- ordered Hg0.75Zn0.25S0.5Se0.5 (#25), Br-on-Se substitution, 1 in 8: DFT-r2SCAN (remark: doubtful) substitution energy E_sub 0.02 eV
- Sr2CuO3 (Immm), V substituting for Sr, 1 in 10: DFT-HSE06 (remark: doubtful: it includes the strain energy of another functional's geometry) substitution energy E_sub -1.39 eV
- Rh4Zn3Sb (I4/mmm): r²SCAN+D3(BJ) heat of formation -0.53 eV per atom
- CuUAs2 (#129), Ni-on-Cu substitution, 1 in 8: DFT-HSE06 electronic density of states near the Fermi level (within about 0.4 eV) 0.292 states/eV per atom, DOS spin polarization near EF 41.80 %, total spin magnetic moment of the cell 17.27 Bohr magnetons, largest on-site spin moment 1.990 Bohr magnetons
- BiZnFr, film with its surfaces parallel to the (11-20) planes, about 9 Å thick, with Sb for the outermost Bi: DFT-HSE06 calculated smallest direct gap 1.440 eV
- CoGe (100) surface (#62), 5.4 Å film: DFT-HSE06 (remark: doubtful: the cells may be in different spin or electronic states, so their differences needn't come from the stated change) net spin moment 0.80 μB per atom
- In7MgAu4 (#71), close pair: DFT-r2SCAN electronic density of states near the Fermi level (within about 0.4 eV) 0.312 states/eV per atom, defect pairing energy (negative when pairing is favourable) 0.084 eV
- La4YSn3 (I4/mcm), (101) surface, 8.3 Å film: HISS electronic density of states near the Fermi level (within about 0.2 eV) 0.722 states/eV per atom
- BiAlNi2Ti2 (110) surface (#122), 10.3 Å film: DFT (LDA) (remark: doubtful: it includes the strain energy of another functional's geometry) surface formation energy 1.96 J/m^2
- Mn3Al3Si2Ge (Fmm2): DFT-PBEsol (remark: doubtful) reciprocal of the direction-averaged inverse hole effective mass 1.044 m_e
- Au3Rh2Y3 (10-10) surface (#189), 6.2 Å film: DFT-r2SCAN workfunction 3.45 eV
- Pt4Rh3Ru2 (001) surface (#12), 11.6 Å film: DFT-PBEsol workfunction 5.45 eV